Calculated properties

Within PBE, a (110)-oriented surface of Mo (molybdenum) (13.2-Å-thick slab) (remark: doubtful: it includes the strain energy of another functional's geometry) is found to have a surface formation energy of 2.88 J m-2. When Mo (Im-3m) is measured, the mean surface energy is 1.96 J/m² (at melting point). Within PBEsol+D3(BJ), the As_{S} defect (site 2 of 2) in tetragonal ordered HgS0.8Te0.2 (space group I-4m2, tetragonal) (doped with 25% arsenic) is found to have a computed electronic gap between occupied and empty levels of 0.000 eV. Within PBEsol, the (11-20) surface of LiSn2As2 (space group R-3m) (4.0 Å film) is found to have an electronic DOS in a window of about ±0.2 eV centered on the Fermi energy of 0.276 states/eV per atom. Within PBEsol, the V_{S}[0] defect (next to 2 Nb and 1 W) in a sheet of NbWS4 (supercell size: 36 atoms, reference: pure elements) is found to have a defect formation energy of 2.94 eV. Within MACE-MPA-0 (machine-learned potential), tetragonal Ti2PtZn (space group P4mm, tetragonal) is found to have a frequency of the lowest Γ-point optical mode (negative values denote imaginary frequencies) of 120.6 cm⁻¹. The F_{O} defect in cubic CdO (cadmium oxide) (space group Fm-3m, cubic) (1/16 substitution) was studied in PBE (remark: doubtful), where its energy of substitution equals -1.42 eV. MgGeN2 (space group P3m1) was studied in SCAN, where its me* equals 0.14 m_e. The V_{Mo}[0] defect in A15 Mo3Al (space group Pm-3n, cubic) (supercell of 32 atoms, under aluminum-rich conditions) was studied in PET-OMat-S (machine-learned potential), where its defect formation energy equals 2.81 eV.